DFT results

Task: estimate the DFT-r2SCAN result for P at the Σ13 (510)[001] symmetric tilt grain boundary in fcc Cu (A = 0.98 nm² per solute) (remark: only its sign was checked against measurements).
Answer: Rice-Wang change in the work of separation per solute atom (negative if embrittling) (solute left where the cleavage finds it) -0.77 eV and change in the work of separation per area (solute left where the cleavage finds it) -0.13 J/m²

Q: What does RPBE give for fcc Ir symmetric tilt Σ5 (210)/[001] GB with Nb solute (A = 0.83 nm² per solute) (remark: only its sign in r2SCAN was checked against measurements; the fracture surfaces are metastable)?
A: The Rice-Wang change in the work of separation per solute atom (negative if embrittling) (solute at its most stable site on either fracture surface) is -0.09 eV.

Task: estimate the DFT-PBEsol result for F interstitial at the Σ3 (111)[1-10] symmetric tilt grain boundary in CsCl-type IrAl (A = 0.62 nm² per solute) (remark: not checked against measurements; the fracture surfaces are metastable).
Answer: Rice-Wang change in the work of separation per solute atom (negative if embrittling) (solute at its most stable site on either fracture surface) -2.20 eV

Q: What does RPBE give for Cu at the coincidence interface of Rh(111) with Ti(0001) (one solute atom per 1.00 nm², matched at 16:13 surface cells, rotated by 13.9°, Ti strained by 1.6% and 1.6%) (remark: the same calculation in r2SCAN missed its lab check; an idealized interface, with no sites tried inside the Ti; a lower structure may exist; the conductor would break within itself first)?
A: The Rice-Wang change in the work of separation per solute atom (negative if embrittling) (solute on the Ti fracture surface) is -0.07 eV.

Q: What does DFT-PBEsol give for Co substitution for Ni at the Σ11 (113)[1-10] symmetric tilt GB in fluorite NiSi2 (A = 0.72 nm² per solute) (remark: not checked against measurements; the cut leaves faces that lie above the crystal's plain ones)?
A: The Rice-Wang change in the work of separation per solute atom (negative if embrittling) (solute at its most stable site on either fracture surface) is 0.08 eV.

Task: estimate the RPBE result for La at the Cu(111)/TiN(111) coincidence interface with N-terminated TiN (one solute atom per 0.66 nm², with TiN strained -2.4% and -2.4% to fit a 4:3 surface-cell match at 30° rotation) (remark: the same calculation in r2SCAN missed its lab check; an idealized interface, with no sites tried inside the TiN; may depend strongly on the coverage; the two sides sheared, so it depends on the coverage).
Answer: Rice-Wang change in the work of separation per solute atom (negative if embrittling) (solute on the Cu fracture surface) -0.21 eV

Task: estimate the DFT-PBEsol result for Ca segregated to the coincidence interface between Mo(001) and TiN(001) (one solute atom per 0.79 nm², with TiN strained -0.7% and -0.7% to fit a 8:9 surface-cell match at 45° rotation) (remark: the same calculation in r2SCAN missed its lab check; an idealized interface, with no sites tried inside the TiN).
Answer: Rice-Wang change in the work of separation per solute atom (negative if embrittling) (solute on the TiN fracture surface) 0.41 eV

Task: estimate the DFT-PBEsol result for hcp Ru (10-12)[1-210] symmetric tilt grain boundary containing Sb (A = 0.69 nm² per solute) (remark: only its sign in r2SCAN was checked against measurements).
Answer: Rice-Wang change in the work of separation per solute atom (negative if embrittling) (solute at its most stable site on either fracture surface) -3.12 eV

Q: What does RPBE give for Ca at the Σ3 (112)[1-10] symmetric tilt grain boundary in bcc Mo (one solute atom per 0.73 nm²) (remark: only its sign in r2SCAN was checked against measurements)?
A: The Rice-Wang change in the work of separation per solute atom (negative if embrittling) (solute left where the cleavage finds it) is -3.37 eV.

Q: What does RPBE give for substitutional Ni at the Al site of the Σ5 (310)[001] symmetric tilt grain boundary in CsCl-type RhAl (A = 0.84 nm² per solute) (remark: not checked against measurements)?
A: The Rice-Wang change in the work of separation per solute atom (negative if embrittling) (solute at its most stable site on either fracture surface) is 0.65 eV.

Task: estimate the RPBE result for Mo at the coincidence interface of Ir(111) with N-terminated wurtzite AlN(000-1) (one solute atom per 0.77 nm², matched at 4:3 surface cells, rotated by 30°, AlN strained by 1% and 1%) (remark: the same calculation in r2SCAN missed its lab check; an idealized interface, with no sites tried inside the AlN; the fracture surfaces are metastable; includes a transfer of charge that parted faces wouldn't have).
Answer: Rice-Wang change in the work of separation per solute atom (negative if embrittling) (solute on the AlN fracture surface) -0.83 eV